First-principles data

Zn2HgO3 (R-3m) by SevenNet-0 (machine-learned potential) -> bulk elastic modulus 120 GPa
GaAl2B2Sb5 (R3m) by PET-OMat-S (machine-learned potential) -> bulk elastic modulus 58 GPa
BaPdO3 (P63mc) by MACE-MPA-0 (machine-learned potential) -> bulk elastic modulus 62 GPa
Mo3In (Pm-3n) by PBEsol -> bulk elastic modulus 228 GPa
Ba2NiAgN (P4/mmm) by SevenNet-0 (machine-learned potential) -> bulk elastic modulus 44 GPa
HfZrCr2Mo2 (Imm2) by HSE03 -> bulk elastic modulus 203 GPa
half-Heusler HfIrBi by PET-OMat-S (machine-learned potential) -> bulk elastic modulus 128 GPa
Cu4Fe2SiGeS8 (Pm) by SevenNet-l3i5 (machine-learned potential) -> bulk elastic modulus 77 GPa
Mg4Cu4AsP3 (I4mm) by PBEsol -> bulk elastic modulus 95 GPa
Na2Cu2TiTe4 (C2/m) by PBEsol -> bulk elastic modulus 37 GPa
Mg2AgZnHg2 (C2/m) by PET-MAD-S 1.6 (machine-learned potential) -> bulk elastic modulus 66 GPa
Hg2Zn3S4Se (Imm2) by Stillinger-Weber (force field) -> bulk elastic modulus 75 GPa
BaCuAs (P-6m2) by HSE06 -> bulk elastic modulus 54 GPa
MoIn2SbO8 (Cmmm) by PBEsol (remark: not the ground state) -> bulk elastic modulus 180 GPa
MgSc3Ir2 (P4/mmm) by HSE06 -> bulk elastic modulus 90 GPa
Cr5Ta (P6/mmm) by r2SCAN -> bulk elastic modulus 243 GPa
NaAg3Cl3Br (P4/mmm) by PET-MAD-S 1.6 (machine-learned potential) -> bulk elastic modulus 41 GPa
La2PdPt (Amm2) by PBEsol -> bulk elastic modulus 85 GPa
Nb3FeRh2 (P4/mmm) by PET-OMat-S (machine-learned potential) -> bulk elastic modulus 205 GPa
Ta2ZrSi2C5 (P3m1) by PET-MAD-S 1.6 (machine-learned potential) -> bulk elastic modulus 195 GPa
CaY2Cu (P4/mmm) by PBEsol -> bulk elastic modulus 41 GPa
Ag2ZnGa (I-4m2) by PBEsol -> bulk elastic modulus 100 GPa
CaMgTi2O6 (R3) by PET-OMAD-S (machine-learned potential) -> bulk elastic modulus 154 GPa
Y3AlC (Pm-3m) by r2SCAN -> bulk elastic modulus 84 GPa
CrTiSi2C4 (P3m1) by MACE-MPA-0 (machine-learned potential) -> bulk elastic modulus 155 GPa
KC2S2 (I4/mmm) by optB88-vdW -> bulk elastic modulus 14 GPa
Ta2IrCo3 (R-3m) by PET-OMat-S (machine-learned potential) -> bulk elastic modulus 245 GPa
TiTaAlN (P-6m2) by PET-MAD-S 1.6 (machine-learned potential) -> bulk elastic modulus 157 GPa
SnPb4SeTe4 (C2/m) by PBEsol -> bulk elastic modulus 47 GPa
SnSi5 (Cmc21) by LDA -> bulk elastic modulus 73 GPa
BaSrZn2Sn2 (P-3m1) by PET-OMat-S (machine-learned potential) -> bulk elastic modulus 34 GPa
Ag2GaBSe3S (P1) by PET-OMAD-S (machine-learned potential) -> bulk elastic modulus 62 GPa